DFT results

B at the Σ7(321)[-111] symmetric tilt GB in bcc Mo (interstitial, 5.38 solute atoms per nm²) was studied in r2SCAN (remark: the solute changed the boundary's structure), where its shortest B-Mo distance equals 2.22 Å, its shortest B-B distance equals 2.73 Å, its Bader charge of the B solute equals -0.89 e and its expansion normal to the boundary, relative to the clean one equals 0.24 Å.